Task: estimate the SevenNet-l3i5 (machine-learned potential) result for Ta3NbC4 (Pmmm).
Answer: energy relative to the I4/mmm ordering -0.045 meV atom⁻¹

Q: What does PET-OMat-S (machine-learned potential) give for Pb3STe2 (I4/mmm) (I4mm order)?
A: The energy relative to the I4/mmm ordering is 0.000 meV atom⁻¹.

Task: estimate the GGA-PBE result for orthorhombic PtPd₂ (No. 63).
Answer: energy relative to the I4/mmm ordering -4.981 meV atom⁻¹

Task: estimate the MS2 result for orthorhombic ZrTi₂N₃ (No. 63) (remark: doubtful: it includes the strain energy of another functional's geometry).
Answer: energy relative to the I4/mmm ordering 1.357 meV atom⁻¹

Task: estimate the LDA result for orthorhombic Hf₂Ag (No. 63) (remark: doubtful: it includes the strain energy of another functional's geometry).
Answer: energy relative to the I4/mmm ordering 164.2 meV atom⁻¹

Task: estimate the GGA-PBEsol result for orthorhombic YSc₂AlN₄ (No. 66) (remark: doubtful: it includes the strain energy of another functional's geometry).
Answer: energy relative to the I4/mmm ordering 21.49 meV atom⁻¹

Task: estimate the PW91 result for tetragonal YSc₂InN₄ (No. 119) (remark: doubtful: it includes the strain energy of another functional's geometry).
Answer: energy relative to the I4/mmm ordering -24.98 meV atom⁻¹

Q: What does PET-MAD-S 1.6 (machine-learned potential) give for orthorhombic ZnCd₂F₂Br₄ (No. 71)?
A: The energy relative to the I4/mmm ordering is -37.49 meV atom⁻¹.